IrRh2 (space group #63) by r2SCAN => ratio of the two largest principal plasma energies (smaller/larger) 0.94, solar absorptance of a flat surface 19 %, luminous transmittance in daylight (10 nm film) 10 %, negative of the ratio of the real to the imaginary part of the permittivity at 633 nm 0.95, 633 nm reflectivity 79 %, difference in %R between polarizations (λ = 633 nm) 5 points